DFT results

## amorphous indium gallium oxide with an atomic In:Ga ratio of 2:1, In atom (with a share of the trapped electrons; neighbours O at 2.16, 2.18, 2.18 and 2.21 Å; nearest metal In at 2.83 Å; 2.98 Å from the defect) at interstitial H (charge -1; as a hydroxyl; nearest metals In at 2.8 Å, In at 2.9 Å, Ga at 2.9 Å, In at 3.0 Å and In at 3.1 Å)
HSE06 on r²SCAN geometries results
remark: such values missed their lab check, which had only other elements; a learned potential made the glass; metals trap two of the electrons, and in HSE06 such forms are almost never as stable as charge +1; includes a lasting rearrangement of the glass
quadrupole coupling C_Q of ¹¹⁵In: 243 MHz
field-gradient asymmetry η: 0.69

## amorphous indium gallium oxide with an atomic In:Ga ratio of 1:1, In atom (bonded to 4 O; to 5 O without the defect; 2.44 Å from the defect) at an O vacancy holding one H (charge +1; as H on metal; the missing O was bonded to 1 In and 2 Ga; nearest metals Ga at 1.9 Å, Ga at 1.9 Å, In at 2.4 Å, In at 3.4 Å and Ga at 3.5 Å)
r²SCAN results
remark: such values missed their lab check, which had only other elements; a learned potential made the glass
quadrupole coupling C_Q of ¹¹⁵In: -261 MHz
field-gradient asymmetry η: 0.28

## amorphous In-Ga oxide (In:Ga = 3:1), In atom (bonded to 4 O; 3.94 Å from the defect) at an O vacancy with one H 3.2 Å away (charge -1; as H on metal; the missing O was bonded to 4 In; the metals nearest to the vacant site are In at 1.8 Å, In at 1.8 Å, In at 2.4 Å, In at 3.8 Å and In at 3.8 Å)
r²SCAN results
remark: such values missed their lab check, which had only other elements; a learned potential made the glass; metals trap two of the electrons, and in HSE06 such forms are almost never as stable as charge +1
quadrupole coupling C_Q of ¹¹⁵In: -182 MHz
field-gradient asymmetry η: 0.66

## amorphous In-Ga-Zn oxide (In:Ga:Zn = 4:1:1), In atom (bonded to 6 O; 2.65 Å from the defect) at interstitial H (charge -1; as a hydroxyl; nearest metals Zn at 2.4 Å, In at 2.7 Å, In at 3.1 Å, Ga at 3.1 Å and Ga at 3.2 Å)
r²SCAN results
remark: such values missed their lab check, which had only other elements; a learned potential made the glass; it may ionize in a larger cell; metals trap two of the electrons, and in HSE06 such forms are almost never as stable as charge +1; includes a lasting rearrangement of the glass
quadrupole coupling C_Q of ¹¹⁵In: 144 MHz
field-gradient asymmetry η: 0.06

## amorphous In-Zn oxide (In:Zn = 5:1), In atom (bonded to 6 O; 3.68 Å from the defect) at an O vacancy holding one H (charge +1; as H on metal; the missing O was bonded to 1 In and 2 Zn; nearest metals Zn at 1.8 Å, Zn at 1.9 Å, In at 2.0 Å, In at 3.2 Å and In at 3.7 Å)
HSE06 on r²SCAN geometries results
remark: such values missed their lab check, which had only other elements; a learned potential made the glass
quadrupole coupling C_Q of ¹¹⁵In: -243 MHz

## a-InGaZnO (In:Ga:Zn = 3:2:1), In atom (with a share of the trapped electrons; neighbours O at 2.12, 2.12, 2.17 and 2.45 Å; nearest metal In at 2.90 Å; 1.69 Å from the defect) at an O vacancy with one H 2.8 Å away (charge -1; as H on metal; the missing O was bonded to 4 In; the metals nearest to the vacant site are In at 1.7 Å, In at 2.0 Å, In at 2.2 Å, In at 2.4 Å and Ga at 3.4 Å)
LAK on r²SCAN geometries results
remark: such values missed their lab check, which had only other elements; a learned potential made the glass; it may ionize in a larger cell; metals trap two of the electrons, and in HSE06 such forms are almost never as stable as charge +1
quadrupole coupling C_Q of ¹¹⁵In: -160 MHz
field-gradient asymmetry η: 0.41

## a-In2O3, In atom (bonded to 6 O at 2.09 to 2.34 Å), no defects, quench #7
HSE06 on r²SCAN geometries results
remark: such values missed their lab check, which had only other elements; a learned potential made the glass
quadrupole coupling C_Q of ¹¹⁵In: -297 MHz

## amorphous InGaZnO4 (cooled at 3 K/ps), In atom (bonded to 5 O at 2.04 to 2.52 Å), defect-free, quenched sample 6
HSE06 on r²SCAN geometries results
remark: such values missed their lab check, which had only other elements; a learned potential made the glass
quadrupole coupling C_Q of ¹¹⁵In: -277 MHz

## amorphous In-Ga-Zn oxide (In:Ga:Zn = 10:1:1), In atom (bonded to 5 O; 2.76 Å from the defect) at interstitial H (charge -1; as H on metal; nearest metals In at 1.8 Å, Zn at 2.2 Å, In at 2.8 Å, In at 3.2 Å and In at 3.2 Å)
LAK on r²SCAN geometries results
remark: such values missed their lab check, which had only other elements; a learned potential made the glass; usually not the lowest form at this charge; includes a lasting rearrangement of the glass; the sign means little, as η is near 1
quadrupole coupling C_Q of ¹¹⁵In: 276 MHz

## amorphous In-Ga-Zn oxide (In:Ga:Zn = 2:3:1), In atom (bonded to 5 O; 3.68 Å from the defect) at an O vacancy (charge +2; the missing O was bonded to 2 In, 1 Ga and 1 Zn; nearest metals In at 2.3 Å, In at 2.6 Å, Zn at 2.7 Å, Ga at 2.7 Å and In at 3.4 Å)
r²SCAN results
remark: such values missed their lab check, which had only other elements; a learned potential made the glass
quadrupole coupling C_Q of ¹¹⁵In: 102 MHz
field-gradient asymmetry η: 0.79

## a-InGaZnO (In:Ga:Zn = 2:1:3), In atom (bonded to 6 O; 2.80 Å from the defect) at interstitial H (charge -1; as a hydroxyl; nearest metals Zn at 2.5 Å, Zn at 2.6 Å, In at 2.8 Å, Ga at 3.0 Å and In at 3.2 Å)
LAK on r²SCAN geometries results
remark: such values missed their lab check, which had only other elements; a learned potential made the glass; it may ionize in a larger cell; metals trap two of the electrons, and in HSE06 such forms are almost never as stable as charge +1; includes a lasting rearrangement of the glass; the sign means little, as η is near 1
quadrupole coupling C_Q of ¹¹⁵In: -195 MHz

## amorphous In-Zn oxide (In:Zn = 2:1), In atom (bonded to 5 O; 3.69 Å from the defect) at an O vacancy holding one H (charge +1; as H on metal; the missing O was bonded to 3 In and 1 Zn; nearest metals In at 2.3 Å, In at 2.4 Å, In at 2.4 Å, Zn at 2.7 Å and In at 2.9 Å)
r²SCAN results
remark: such values missed their lab check, which had only other elements; a learned potential made the glass; the structure isn't a minimum in HSE06; includes a lasting rearrangement of the glass; the sign means little, as η is near 1
quadrupole coupling C_Q of ¹¹⁵In: 165 MHz
field-gradient asymmetry η: 0.99

## a-InGaZnO (In:Ga:Zn = 3:1:1), In atom (bonded to 5 O; 3.66 Å from the defect) at an O vacancy (charge +2; the missing O was bonded to 2 In and 2 Zn; nearest metals Zn at 2.2 Å, In at 2.5 Å, Zn at 2.6 Å, In at 2.7 Å and Zn at 3.6 Å)
LAK on r²SCAN geometries results
remark: such values missed their lab check, which had only other elements; a learned potential made the glass
quadrupole coupling C_Q of ¹¹⁵In: -213 MHz

## amorphous indium gallium oxide with an atomic In:Ga ratio of 1:2, In atom (bonded to 6 O; 3.59 Å from the defect) at an O vacancy holding one H (charge +1; as H on metal; the missing O was bonded to 2 In and 1 Ga; nearest metals Ga at 1.9 Å, In at 2.7 Å, Ga at 3.0 Å, Ga at 3.2 Å and In at 3.2 Å)
r²SCAN results
remark: such values missed their lab check, which had only other elements; a learned potential made the glass
quadrupole coupling C_Q of ¹¹⁵In: -185 MHz
field-gradient asymmetry η: 0.85

## amorphous In-Ga-Zn oxide (In:Ga:Zn = 5:1:6), In atom (bonded to 5 O at 2.06 to 2.43 Å), defect-free, quenched sample 7
r²SCAN results
remark: such values missed their lab check, which had only other elements; a learned potential made the glass
quadrupole coupling C_Q of ¹¹⁵In: 77 MHz
field-gradient asymmetry η: 0.83

## amorphous indium zinc oxide with an atomic In:Zn ratio of 1:2, In atom (bonded to 5 O; to 6 O without the defect; 2.71 Å from the defect) at an O vacancy (charge 0; the missing O was bonded to 3 In and 2 Zn; nearest metals Zn at 1.6 Å, In at 1.9 Å, In at 2.4 Å, Zn at 2.4 Å and In at 2.7 Å)
HSE06 on r²SCAN geometries results
remark: such values missed their lab check, which had only other elements; a learned potential made the glass; includes a lasting rearrangement of the glass
quadrupole coupling C_Q of ¹¹⁵In: -313 MHz